First-principles data

Within r2SCAN+rVV10 on rescaled r2SCAN geometries, H trapped at a vacancy of Si in tetragonal WSi2 [I4/mmm, tetragonal] (remark: not checked against measurements) is found to have a log10 of the vacancies per host atom needed to trap half of the H (100 °C) of -24.9, a log10 of the vacancies per host atom needed to trap half of the H (400 °C) of -14.1 and a log10 of the vacancies per host atom needed to trap half of the H (800 °C) of -9.1.